DFT results

Within HSE06+rVV10 on r²SCAN+rVV10 geometries, single W atom on Se-deficient freestanding monolayer 1H-MoSe2, one Se atom removed from the top surface (remark: not checked against measurements; assumes that the spin changes freely) is found to have an Eb(top→bottom) through the sheet, referenced to the landing site of 4.01 eV and a permeation barrier through the sheet from the lower side, relative to the adsorption site where the atom lands of 2.46 eV.

Zn on In's site in bixbyite In2O3 [Ia-3] (C2-symmetric In site, charge -1, no free-carrier scattering, 1e20 defects/cm³) was studied in PBEsol (partly with r²SCAN force constants) + T-matrix and Boltzmann transport (remark: the same calculation in r2SCAN missed its lab check on dopants that give free carriers; the defect's scattering is probably a little low), where its lattice thermal conductivity κL at 200 K equals 20.7 W/mK, its lattice thermal conductivity κL at 400 K equals 8.96 W/mK and its lattice thermal conductivity κL at 600 K equals 5.97 W/mK.

the gas-phase DEA reaction SnH3Br + e⁻ → SnH3 + Br⁻ was studied in ωB97M-V//ωB97X-D3(BJ) (remark: not checked against measurements), where its thermodynamic energy threshold E_thr at 0 K equals 0.10 eV.

Within harmonic transition-state theory on optB88-vdW//rev-vdW-DF2, the elementary step cyclo[CCHCH2CH2CHCHCHCH]* → cyclo[CCHCH2CHCHCHCHCH]* + H* over Si-terminated IrSi(011) (lattice parameters b < a < c) (remark: the same calculation in rev-vdW-DF2 missed its lab check on barriers) is found to have a base-10 logarithm of the forward reaction rate constant in s⁻¹ at 200 °C of 3.5, a base-10 logarithm of the forward reaction rate constant in s⁻¹ at 300 °C of 5.3, a base-10 logarithm of the forward reaction rate constant in s⁻¹ at 400 °C of 6.6 and a log10 of the reverse reaction rate per site in s⁻¹ at unit coverages and 300 °C of 6.3.

A boron vacancy defect in hexagonal BN (at the measured lattice, charge -1, spin 1, about D3h symmetry, nucleus: B with 3 N at 1.43 to 1.45 Å, 3.81 Å from the atom with the most spin, mean of 3 alike) was studied in r²SCAN on HSE06 geometries (remark: in a test radical the isotropic part was over 25% off the all-electron value), where its a_iso(¹¹B) equals -0.97 MHz and its A_dip(¹¹B) (A∥ = A_iso + 2A_dip) equals 0.27 MHz.

the reaction OH* → H* + O* on Co/Si-terminated CoSi(100) precovered with 15.4 Si per nm² (1.17 nm² surface supercell) was studied in r²SCAN+rVV10//rev-vdW-DF2 (remark: not checked against measurements; the surface itself rearranges; the layer rearranges into a higher form than its reference, and a lower one may exist; the slab's lower magnetic state isn't used), where its reaction energy with each species adsorbed separately equals -0.73 eV.

Within ωB97X-D3(BJ), gaseous IrF2(OH)⁻ (doublet, anion of: difluoro(hydroxo)iridium) is found to have a Hirshfeld charge of the iridium atom of 0.03 e, a minimum Hirshfeld atomic charge q(F) of -0.37 e, a most positive fluorine Hirshfeld atomic charge of -0.36 e, a Hirshfeld charge of the hydroxo ligand of -0.30 e, a Hirshfeld spin on Ir of 0.88 and a min. Hirshfeld spin on one F atom of 0.06.

An O atom (bonded to 3 Ga; 2.97 Å from the defect) at an O vacancy holding one H (charge -1; as H on metal; the missing O was bonded to 3 Ga; nearest metals Ga at 1.6 Å, Ga at 1.6 Å, Ga at 2.1 Å, Ga at 3.3 Å and Ga at 3.4 Å) in amorphous Ga2O3 was studied in LAK on r²SCAN geometries (remark: such values missed their lab check; a learned potential made the glass; metals trap two of the electrons, and in HSE06 such forms are almost never as stable as charge +1), where its ¹⁷O C_Q equals 5.40 MHz.

Within rev-vdW-DF2, the conversion of adsorbed CH2CHCH and adsorbed oxygen into adsorbed CHCHCH and adsorbed OH on Co(0001) (remark: this method missed its lab check) is found to have an ETS − EIS, with the reactants adsorbed separately as the initial state of 1.09 eV.

The V_Al–Cl complex in cubic Al2Au [Fm-3m] (Cl coordinated by 4 Au and 6 Al) was studied in PBEsol on rescaled r²SCAN geometries (remark: not checked against measurements), where its interstitial Cl–vacancy binding energy without zero-point correction (positive = attractive) equals 2.37 eV and its trapping energy of interstitial chlorine at the vacancy (positive if trapping is favourable, including r2SCAN zero-point energy) equals 2.37 eV.

Within DD-PBE0, a-InGaZnO (In:Ga:Zn = 3:2:1) with one O atom replaced by F (at an O site originally bonded to Ga at 1.88 Å, Zn at 2.15 Å, In at 2.17 Å, Ga at 2.25 Å) (remark: a learned potential made the glass; not checked against measurements; one site in one model) is found to have an O-vacancy filling reaction energy vs. ½F2 (q_empty = 0, q_filled = +1, EF at CBM, favorable below zero) of -3.64 eV and an O-vacancy filling reaction energy vs. ½F2 (q_empty = +2, q_filled = +1, EF at CBM, favorable below zero) of -4.78 eV.

An O atom (of a hydroxyl; neighbours Ga at 1.95 Å (which has 4 O), Zn at 2.07 Å (5 O), Zn at 2.36 Å (5 O); H at 0.968 Å; 0.97 Å from the defect) at interstitial H (charge +1; as a hydroxyl; nearest metals Ga at 2.3 Å, Zn at 2.6 Å, Zn at 2.9 Å, Zn at 3.6 Å and Zn at 3.6 Å) in low-density amorphous structure of InGaZnO4 at 5.53 grams per cubic centimetre was studied in r²SCAN (remark: not checked against measurements; a learned potential made the glass; includes a lasting rearrangement of the glass; without the cell's charged background, about 0.2 eV higher per unit of positive charge; with the core hole its sign may differ), where its initial-state O 1s core-level binding energy shift relative to the O average in the defect-free film equals 1.03 eV and its initial-state O 1s core-level shift (CLS) from the same atom's binding energy in the pristine structure equals 1.49 eV.